Computed values

1. amorphous In-Ga-Zn oxide (In:Ga:Zn = 3:2:1), 14 O atoms (those within 4 Å of the defect) at an O vacancy holding one H (charge -1; as H on metal; the missing O was bonded to 1 In, 1 Ga and 2 Zn; nearest metals Ga at 1.8 Å, Zn at 1.8 Å, In at 2.4 Å, Zn at 2.4 Å and Ga at 2.6 Å): r2SCAN meta-GGA (remark: not checked against measurements; a learned potential made the glass; it may ionize in a larger cell; metals trap two of the electrons, and in HSE06 such forms are almost never as stable as charge +1; without the cell's charged background, about 0.2 eV higher per unit of positive charge) mean initial-state O 1s core-level shift (CLS) in binding energy vs. the same atoms without the defect 0.00 eV